Calculated properties

1. LiK2GeCl5 (space group Cmc21): r²SCAN+rVV10 shifted to the HSE06 gap refractive index at long wavelengths 1.77, electronic permittivity 3.14, refractive index at 589 nm 1.82, birefringence at long wavelengths 0.030, birefringence at 589 nm 0.037, Abbe number 23
2. intermetallic Sc5NiRu4 (space group P4/mmm): r2SCAN resistivity times mean free path along worst axis 10.6 ×10⁻¹⁶ Ω m²
3. Gd4Si3S12 (space group R3c): r2SCAN electrons per atom (filled shells, Gd 5d) 1.7, electrons per atom (filled shells, Gd 4f) 7.1, band centre from the valence band top (filled shells, Gd 4f) -4.68 eV, electrons per atom (filled shells, Si 3p) 2.2, electrons per atom (filled shells, S 3p) 4.7, band centre from the valence band top (filled shells, S 3p) -2.34 eV
4. MgNb2O6 (magnesium niobium oxide) (space group P42/mnm): r²SCAN shifted to the HSE06 gap refractive index at 589 nm (across c) 2.30, refractive index at 589 nm (along c) 2.40